DFT results

With r²SCAN, we obtain for a Zn atom (with a share of the trapped electrons; neighbours O at 1.94, 2.03 and 2.13 Å; nearest metal Zn at 2.48 Å; 6.02 Å from the defect) at interstitial H (charge -1; as a hydroxyl; nearest metals Zn at 2.3 Å, In at 2.4 Å, Zn at 2.4 Å, Zn at 2.5 Å and Zn at 2.8 Å) in non-crystalline InGaZnO4 (remark: such values missed their lab check; a learned potential made the glass; it may ionize in a larger cell; metals trap two of the electrons, and in HSE06 such forms are almost never as stable as charge +1; includes a lasting rearrangement of the glass) a zinc-67 quadrupolar coupling C_Q of -20.8 MHz and an electric-field-gradient (EFG) asymmetry η of 0.72.
With B3LYP-D4/C-PCM, we obtain for the intermediate in the aqueous oxidation of the Si-Si bond of Si(OH)3-SiH3 (a cluster model of silicon) by HO2⁻ (1 further explicit water, etchant at 1 mol/L, multistep oxidation; at this point: adduct) a Si–Si distance to the leaving group of 2.380 Å.